Simulation summary

Tb3Pd3Ga8(001) (space group Immm, no. 71); RPBE; energy of hydrogen adsorption with the revised Perdew–Burke–Ernzerhof (RPBE) functional -0.14 eV